Computed values

PBEsol predicts that a neutral C antisite on the Al site (C_{Al}) in T2-MgAl2C2 (30-site supercell, all Δμ = 0 relative to the elemental phases) has a formation enthalpy of 4.1 eV.
MACE-MPA-0 (machine-learned potential) predicts that ScAl2N3 [Cc] has a θD from the mean sound velocity of 709.7 K.
SevenNet-l3i5 (machine-learned potential) predicts that InAlO3 [Cm] has a shear modulus (VRH average) of 35.07 GPa, an E_Hill of 97.98 GPa, a highest Gamma-point phonon wavenumber of the calculated cell of 755.1 cm-1, a Poisson's ratio νH in the Hill approximation of 0.397, a longitudinal sound speed in the polycrystalline material of 6.201 km s⁻¹ and a transverse sound velocity vt of the polycrystalline aggregate of 2.565 km s⁻¹.
PBE gives a corundum-type gallium oxide(0001) slab (9.0 Å thin film) (remark: doubtful: it includes the strain energy of another functional's geometry) a specific surface energy of 1.1 J/m².
r2SCAN predicts that MnMoN2 [P6_3/mmc] has an electronic density of states near the Fermi level (within about 0.2 eV) of 0.314 states/eV per atom and a largest single-site spin moment (m_max) of 2.386 μ_B.
PET-OMAD-S (machine-learned potential) predicts that Al3GaP2As2 [Pm] has an enthalpy of formation of -0.5 eV atom⁻¹.
PBE+D3(BJ) predicts that SnZnSe2 [R3m] (remark: doubtful) has an electron band mass of 0.16 m_0.
PBEsol predicts that the (001) face of low cristobalite (silica) (8.8 Å thin film) has a theoretical electronic band gap of 3.6 eV. Experiment gives bulk SiO2 (phase not stated) a band gap of 9.0 eV (300 K).
MACE-MPA-0+D3(BJ) (machine-learned potential) gives ordered Sn0.25Si0.75C [P-43m] a longitudinal sound speed in the polycrystalline material of 8.632 km s⁻¹, a transverse sound velocity vt of the polycrystalline aggregate of 5.037 km s⁻¹ and a θD from the mean sound velocity of 736.9 K.
SevenNet-l3i5 (machine-learned potential) gives an ordered Ga0.25Al0.75As(010) slab [Cm] (6.0 Å thin film) a specific surface energy of 0.6 J/m².
PBE gives AgAlSb4O12 [P2/m] (remark: doubtful) an electronic density of states near the Fermi level (within about 0.4 eV) of 0.060 states/eV per atom.
PW91 predicts that a neutral Mg antisite on the Ta site (Mg_{Ta}) in Mg2TaMoO6 [R3] (40-site supercell, all Δμ = 0 relative to the elemental phases) (remark: not the ground state; doubtful: it includes the strain energy of another functional's geometry) has a formation enthalpy of 0.0 eV.
SevenNet-0 (machine-learned potential) gives a neutral C vacancy (next to 3 Ta and 3 W) in Ta3WC2 [P3m1] (24-atom cell, from the pure elements) a formation enthalpy of 0.9 eV.
PBEsol gives a neutral vacancy on the Ti sublattice (V_{Ti}) in HfTiRuN3 [P3m1] (24-site supercell, all Δμ = 0 relative to the elemental phases) a formation enthalpy of 2.3 eV.
r2SCAN predicts that a two-dimensional crystal of TiSTe [P3m1] (2L) (remark: doubtful) has an electronic density of states near the Fermi level (within about 0.2 eV) of 0.316 states/eV per atom.
PBEsol predicts that the (100) surface of Co4Pd3 [C2/m] (15.6 Å film) has an electronic density of states near the Fermi level (within about 0.2 eV) of 1.022 states/eV per atom, a DOS spin polarization near EF of -70.26 % and a largest single-site spin moment (m_max) of 1.937 μ_B.
HSE06@PBE predicts that a two-dimensional crystal of PbBr2 (lead bromide) [Pnma] (thickness 1 layer) has an E_vac − E_VBM of 7.6 eV.
PBE predicts that Fe2NiNO [I4mm] has a lattice constant a of 2.794 Å, a lattice parameter c of 13.11 Å, a D_calc of 6.505 g/cm3, a ⟨dNN⟩ of 1.938 Å and a separation of the closest pair of atoms of 1.874 Å.
PW91 predicts that a Si dopant on a P site (Si_{P}) in cristobalite-like boron phosphate (1 out of 5) has a net spin magnetic moment per cell of 1 μ_B and a largest single-site spin moment (m_max) of 0.206 μ_B.
PBEsol gives B2 TaW an electronic density of states near the Fermi level (within about 0.4 eV) of 0.718 states/eV per atom.
PBE gives K2TaBiO6 [Fm-3m] a cell volume per atom of 14 Å3/atom.
HSE06 gives a neutral O self-interstitial (O_{i}) in alpha-PbO2-type germanium dioxide (24-atom supercell) a theoretical largest gap near EF of 3.374 eV and a theoretical HOMO-LUMO gap of 3.374 eV. When undoped GeO2 (rutile, P42/mnm) is measured, the band gap is 4.68 eV.
LDA gives a MnP-type chromium arsenide(010) slab (7.2 Å thin film) an electronic density of states near the Fermi level (within about 0.4 eV) of 0.656 states/eV per atom, a DOS spin polarization near EF of 43.99 % and a largest single-site spin moment (m_max) of 3.320 μ_B.
AM05 predicts that a neutral C antisite on the N site (C_{N}) in Ti3CN2 [P-3m1] (24-site supercell, all Δμ = 0 relative to the elemental phases) (remark: doubtful: it includes the strain energy of another functional's geometry) has a formation enthalpy of 1.7 eV.
LDA predicts that CdHg5S5Se [P3m1] (remark: doubtful: it includes the strain energy of another functional's geometry) has an enthalpy of formation of -0.3 eV atom⁻¹.
PBE gives PdCo2IrSi8 [P2/m] an electronic density of states near the Fermi level (within about 0.4 eV) of 0.267 states/eV per atom.
PET-OMAD-S+D3(BJ) (machine-learned potential) predicts that Bi2Sb2STeSe4 [Pm] has a shear modulus (VRH average) of 20.22 GPa, an E_Hill of 52.64 GPa, a highest Gamma-point phonon wavenumber of the calculated cell of 231.0 cm-1 and a formation energy referenced to the Pm phases of Bi2Sb2STe5 and Bi2Sb2SSe5 of -3.615 meV atom⁻¹.
PBEsol gives a GaInO3(0001) slab [R-3] (14.1 Å thin film) a specific surface energy of 1.2 J/m².
PBE predicts that an O dopant on a N site (O_{N}) in ordered W0.5Mo0.5N [P-6m2] (+1% equibiaxial strain parallel to (0001), O doping level 25%) has an electronic density of states near the Fermi level (within about 0.4 eV) of 0.584 states/eV per atom.
PBE predicts that CrSn2 [P6222] has a net magnetization of 0.9 Bohr magnetons per atom.
PBEsol gives a Ga dopant on a Si site (Ga_{Si}) (next to 1 Si and 3 Sn) in ordered Si0.5Sn0.5 [P3m1] (1 out of 12) a lattice constant a of 4.199 Å, a lattice parameter c of 10.56 Å, an average bond length at the dopant site (4 nearest neighbors) of 2.519 Å and a change in average atomic volume of 0.419 %.
PBEsol gives a neutral vacancy on the Si sublattice (V_{Si}) (site 2 of 3) in ordered Ge0.7Si0.3 [R3m] (Si-rich limit, 30-atom supercell) (remark: doubtful) a formation enthalpy of 2.6 eV.